{"formula": "monolayer GaS on a polar monolayer of CuGaP2Se6", "case": "√3×√3 on 1×1 cells, rotated by 30°, the polar layer strained to fit, the polar layer's dipole away from GaS, which lies on its side without the Cu", "xc": "optB86b-vdW", "remark": "not checked against measurements; the polarity is only the starting one, as the polar layer doesn't keep both", "change in electrostatic potential from the vacuum below to the vacuum above [V]": -0.060}
{"formula": "polar α-In2Se3-type monolayer Ga2S3 carrying a GaSe-type AlS monolayer on top", "case": "commensurate 1×1-on-1×1 stacking, mismatch taken up by the polar layer, P pointing into the GaSe-type AlS placed on the fourfold-coordinated face", "xc": "HSE06-D3(BJ) on r2SCAN+rVV10 geometries", "remark": "not checked against measurements", "change in electrostatic potential from the vacuum below to the vacuum above [V]": 1.692}
{"formula": "In2SeTe2 quintuple layer of α-In2Se3 type (Te-In-Te-In-Se from the top)", "case": "polar form: fourfold metal down, structure: reversed, fourfold metal up, lattice of the polar form", "xc": "PBEsol", "remark": "not checked against measurements", "change in electrostatic potential from the vacuum below to the vacuum above [V]": 1.239}